{"formula": "As1 Au2 P1 Sr2(11-20) slab", "sg": "P-6m2, #187", "case": "6.6 Å thick film", "xc": "TASK", "calculated Eg [eV]": 0.54}
{"formula": "Ga8 Sn1", "sg": "I4/mmm, #139", "xc": "LDA", "calculated Eg [eV]": 0.00}
{"formula": "InNiO3", "sg": "Pnma", "case": "(001) surface, 10.2 Å film", "xc": "LDA", "calculated Eg [eV]": 0.00}
{"formula": "F3 Li2 Rb1(100) slab", "sg": "Immm, #71", "case": "3.8 Å thick film", "xc": "HSE06", "calculated Eg [eV]": 7.46}
{"formula": "Ba2 Na1 O6 Ru1(110) slab", "sg": "Fm-3m, #225", "case": "11.6 Å thick film", "xc": "r²SCAN+rVV10", "calculated Eg [eV]": 0.00}
{"formula": "Mo1 Nb2 V1", "sg": "Fm-3m, #225", "xc": "LDA", "calculated Eg [eV]": 0.00}
{"formula": "As1 Bi1 Se2 Te1", "sg": "C2/m, #12", "xc": "SCAN0", "calculated Eg [eV]": 1.39}
{"formula": "Pd2Au2Al", "sg": "I4/mmm", "case": "(110) surface, 8.2 Å film", "xc": "HISS", "calculated Eg [eV]": 0.00}
{"formula": "Ag2 Co1 Cu3(10-10) slab", "sg": "P-3m1, #164", "case": "4.6 Å thick film", "xc": "HSE06", "calculated Eg [eV]": 0.00}
{"formula": "CoC4N2H8O4", "sg": "C2/m", "case": "sheet, 1 layer", "xc": "PBEsol+DMFT", "calculated Eg [eV]": 2.31}
{"formula": "Mg4Au5Al", "sg": "P4/mmm", "case": "(110) surface, 9.2 Å film", "xc": "r²SCAN+D3(BJ)-ATM", "calculated Eg [eV]": 0.00}
{"formula": "AuInSn", "sg": "F-43m", "case": "(110) surface, 4.7 Å film", "xc": "HSE06", "calculated Eg [eV]": 0.00}
{"formula": "Bi1 Ga1 Ge2", "case": "(110) thin film, ≈8-Å-thick layer", "xc": "HSE06", "calculated Eg [eV]": 0.00}
{"formula": "Cu3AgN4C4O4", "sg": "P-1", "xc": "LDA", "calculated Eg [eV]": 1.70}
{"formula": "Ni1 Rb2 S2(100) slab", "sg": "Immm, #71", "case": "10.3 Å thick film", "xc": "LDA", "calculated Eg [eV]": 0.00}
{"formula": "ordered Si0.375Ge0.625O2", "sg": "P1, #1", "xc": "HSE06", "calculated Eg [eV]": 5.91}